First-principles data

isolated slab with 6 metal-atom layers built from bulk antipolar Pbca ZrO2 in the (001) orientation, Miller indices based on a 10.1 × 5.3 × 5.1 Å unit cell, unpassivated, 2 Al_Zr + 1 V_O per 53 Å² cell, Al in the surface cation layer by one-shot HSE06 on r2SCAN+rVV10 orbitals and geometries (remark: not checked against measurements) -> reaction energy for Al doping from corundum with monoclinic ZrO2 as the by-product 0.240 eV per Al
free-standing (101) slab of tetragonal (P42/nmc) HfO2 with 6 cation layers, indexed on a 3.6 × 3.6 × 5.2 Å cell, with 2 H2O taken up on each face, doped with 1 Al for Hf and 1 interstitial H per 45 Å² cell, dopants in the outermost cation layer at the face with the lower vacuum level before doping by one-shot HSE06 on r2SCAN+rVV10 orbitals and geometries (remark: not checked against measurements; the doped film is only metastable) -> Al solution energy with α-Al2O3 and H2O as reactants and monoclinic HfO2 as product -0.628 eV per Al
freestanding (10-10)-oriented film of wurtzite GaN (P63mc, 6 cation layers thick), dopants in the middle layers: 1 Al for Ga in a bare 2×1 cell of 33 Å² by r2SCAN on r2SCAN+rVV10 geometries (remark: not checked against measurements) -> solution energy (taking up wurtzite AlN and giving off wurtzite GaN) 0.027 eV per Al, absolute change on doping in the vacuum-level difference between the two faces 0.01 eV
unsupported (101) thin film of I41/amd anatase TiO2 with a thickness of 6 metal-atom layers, 2×1, bare, 2 Al for Ti and 1 O vacancy per cell (39 Å²), dopants in the cation layer just beneath the outermost one by PBEsol on r2SCAN+rVV10 geometries (remark: not checked against measurements) -> solution energy (taking up corundum and giving off rutile TiO2) 0.826 eV per Al, change in vacuum-level offset upon doping (face nearer the dopants minus far face) 0.11 eV